DFT results

amorphous InGaZnO4 cooled from the melt at 3 K/ps, O atom (bonded to 3 In and 1 Ga; 3.23 Å from the defect) at an O vacancy (charge 0; the missing O was bonded to 2 In and 1 Ga; nearest metals Ga at 1.6 Å, In at 1.8 Å, In at 2.4 Å, Ga at 3.3 Å and Zn at 3.4 Å)
functional: HSE06 on r²SCAN geometries
remark: such values missed their lab check; a learned potential made the glass
¹⁷O QCC (C_Q): 4.34 MHz